DFT results

| compound | symmetry | functional | energy of mixing ΔE_mix (reference states: CsTlI2 and CsInI2, both in space group P-3m1) [meV per atom] |
|---|---|---|---|
| Cs2TlInI4 | P2/m | PET-OMAD-S (machine-learned potential) | -0.365 |